First-principles data

Sn₆Mn₅ (space group Immm), on the lattice of Mn5Ga6 by DFT-HSE06 (remark: doubtful: it relaxed to a cell whose proportions differ from the given one's by over 8%) -> density of states within about 0.4 eV of the Fermi level 0.457 states/eV per atom, spin polarisation near the Fermi level -29.22 %, largest spin moment on one atom 3.663 μB
Cu₇W₆ (space group R3̄m), +3% uniaxial strain along [1-100], other dimensions held by DFT-HSE06 -> density of states within about 0.4 eV of the Fermi level 0.465 states/eV per atom